Computed values

formula & space group & system & theory & peak relaxation-time-normalized power factor at 300 K [×10¹⁰ W/(m K² s)] & peak relaxation-time-normalized power factor at 600 K [×10¹⁰ W/(m K² s)] & peak relaxation-time-normalized power factor at 900 K [×10¹⁰ W/(m K² s)] \\
\hline
Hg2CdTeSe2 & Cmc21 & holes & HSE06 + spin-orbit coupling & 4.7 & 13 & 24 \\